DFT results

- Fm-3m Au(111) on P-43m Cu3TaS4(110): r²SCAN+rVV10 with HSE06 band edges (remark: this method failed a lab check: a barrier's change between two metals on one substrate) electron barrier 1.79 eV, hole barrier 1.06 eV
- cubic VN (100)/cubic CaS (100) interface: r²SCAN+rVV10 shortest distance across 2.83 Å, interface dipole 0.827 eV
- MoSeS on MoSe2: r²SCAN+rVV10 with HSE06 band edges (remark: this method failed a lab check: barrier for holes) hole barrier from the lower sheet into the upper 0.640 eV
- P63mc InN(10-10) on Fm-3m CaO(100): r²SCAN+rVV10 work of separation 1.15 J/m², shortest distance across 2.24 Å, interface dipole 1.97 eV